First-principles data

Crystal, System, Theory, Remark, Result
"amorphous multicomponent oxide with In, Ga and Zn cations in a mole ratio of 3:1:2", "Zn atom (bonded to 4 O; 3.59 Å from the defect) at an O vacancy with one H 4.4 Å away (charge -1; as H on metal; the missing O was bonded to 3 In; the metals nearest to the vacant site are In at 1.5 Å, In at 2.2 Å, Ga at 2.5 Å, In at 2.7 Å and In at 3.5 Å)", r2SCAN, "such values missed their lab check; a learned potential made the glass; it may ionize in a larger cell; metals trap two of the electrons, and in HSE06 such forms are almost never as stable as charge +1; includes a lasting rearrangement of the glass", quadrupole coupling C_Q of ⁶⁷Zn 15.0 MHz; field-gradient asymmetry η 0.62
"amorphous multicomponent oxide with In, Ga and Zn cations in a mole ratio of 2:3:1", "Zn atom (bonded to 4 O; to 5 O without the defect; 2.34 Å from the defect) at an O vacancy holding one H (charge +1; as H on metal; the missing O was bonded to 2 In, 1 Ga and 1 Zn; nearest metals Ga at 2.1 Å, In at 2.2 Å, Zn at 2.3 Å, In at 2.9 Å and Ga at 3.5 Å)", HSE06 on r2SCAN geometries, such values missed their lab check; a learned potential made the glass, quadrupole coupling C_Q of ⁶⁷Zn 26.6 MHz
In-Zn-O in the amorphous phase (In:Zn at. ratio 1:2), "Zn atom (bonded to 4 O at 1.93 to 2.00 Å), pristine, quenched model 7", HSE06 on r2SCAN geometries, such values missed their lab check; a learned potential made the glass, quadrupole coupling C_Q of ⁶⁷Zn 23.9 MHz
Ga-Zn-O in the amorphous phase (Ga:Zn at. ratio 5:1), "Zn atom (bonded to 4 O; 3.69 Å from the defect) at an O vacancy (charge +2; the missing O was bonded to 2 Ga and 1 Zn; nearest metals Ga at 2.0 Å, Ga at 2.1 Å, Zn at 2.5 Å, Ga at 3.6 Å and Zn at 3.7 Å)", LAK on r2SCAN geometries, such values missed their lab check; a learned potential made the glass, quadrupole coupling C_Q of ⁶⁷Zn 45.8 MHz
"amorphous multicomponent oxide with In, Ga and Zn cations in a mole ratio of 2:1:2", "Zn atom (bonded to 4 O at 1.87 to 2.00 Å), pristine, quenched model 7", HSE06 on r2SCAN geometries, "such values missed their lab check; a learned potential made the glass; the sign means little, as η is near 1", quadrupole coupling C_Q of ⁶⁷Zn -19.7 MHz
Ga-Zn-O in the amorphous phase (Ga:Zn at. ratio 1:5), "Zn atom (bonded to 4 O; 3.53 Å from the defect) at an O vacancy holding two H (charge +2; as one H on metal and a hydroxyl; the missing O was bonded to 1 Ga and 3 Zn; nearest metals Ga at 1.7 Å, Zn at 2.1 Å, Zn at 2.1 Å, Zn at 2.3 Å and Zn at 3.4 Å)", r2SCAN, such values missed their lab check; a learned potential made the glass, quadrupole coupling C_Q of ⁶⁷Zn 15.9 MHz; field-gradient asymmetry η 0.57
"amorphous multicomponent oxide with In, Ga and Zn cations in a mole ratio of 5:1:3", "Zn atom (bonded to 4 O; 3.01 Å from the defect) at an O vacancy holding one H (charge +1; as H on metal; the missing O was bonded to 3 In and 1 Zn; nearest metals Zn at 1.9 Å, In at 2.1 Å, In at 2.2 Å, In at 2.8 Å and Zn at 3.0 Å)", HSE06 on r2SCAN geometries, such values missed their lab check; a learned potential made the glass, quadrupole coupling C_Q of ⁶⁷Zn -27.6 MHz
Ga-Zn-O in the amorphous phase (Ga:Zn at. ratio 2:1), "Zn atom (bonded to 4 O; 3.63 Å from the defect) at an O vacancy with one H 3.5 Å away (charge -1; as H on metal; the missing O was bonded to 2 Ga and 1 Zn; the metals nearest to the vacant site are Ga at 1.3 Å, Ga at 1.8 Å, Zn at 2.1 Å, Ga at 3.2 Å and Ga at 3.5 Å)", r2SCAN, "such values missed their lab check; a learned potential made the glass; metals trap two of the electrons; the sign means little, as η is near 1", quadrupole coupling C_Q of ⁶⁷Zn -20.6 MHz; field-gradient asymmetry η 0.94
In-Zn-O in the amorphous phase (In:Zn at. ratio 1:3), "Zn atom (bonded to 4 O; 3.05 Å from the defect) at interstitial H (charge -1; as H on metal; nearest metals Zn at 1.6 Å, In at 1.9 Å, Zn at 2.7 Å, Zn at 3.0 Å and Zn at 3.1 Å)", HSE06 on r2SCAN geometries, such values missed their lab check; a learned potential made the glass; usually not the lowest form at this charge, quadrupole coupling C_Q of ⁶⁷Zn 25.3 MHz
In-Zn-O in the amorphous phase (In:Zn at. ratio 2:1), "Zn atom (bonded to 4 O; 3.66 Å from the defect) at an O vacancy holding two H (charge 0; as two H on metals; the missing O was bonded to 4 In; nearest metals In at 1.7 Å, In at 2.4 Å, In at 2.4 Å, In at 2.8 Å and Zn at 3.7 Å)", HSE06 on r2SCAN geometries, such values missed their lab check; a learned potential made the glass; includes a lasting rearrangement of the glass, quadrupole coupling C_Q of ⁶⁷Zn 15.1 MHz
Ga-Zn-O in the amorphous phase (Ga:Zn at. ratio 1:2), "Zn atom (bonded to 4 O; 3.02 Å from the defect) at an O vacancy holding one H (charge +1; as H on metal; the missing O was bonded to 3 Ga; nearest metals Ga at 1.8 Å, Ga at 1.9 Å, Ga at 2.5 Å, Zn at 3.4 Å and Zn at 3.6 Å)", HSE06 on r2SCAN geometries, such values missed their lab check; a learned potential made the glass; includes a lasting rearrangement of the glass, quadrupole coupling C_Q of ⁶⁷Zn 11.7 MHz
a-InGaZnO4 (cooling rate 3 K/ps), "Zn atom (neighbours O at 1.90, 1.94 and 2.07 Å; H at 1.74 Å; nearest metal Ga at 3.18 Å; 1.74 Å from the defect) at an O vacancy holding one H (charge +1; as H on metal; the missing O was bonded to 1 In, 1 Ga and 1 Zn; nearest metals Zn at 1.8 Å, In at 2.0 Å, Ga at 2.5 Å, Ga at 3.3 Å and In at 3.7 Å)", LAK on r2SCAN geometries, "such values missed their lab check; a learned potential made the glass; the sign means little, as η is near 1", quadrupole coupling C_Q of ⁶⁷Zn -20.3 MHz; field-gradient asymmetry η 0.91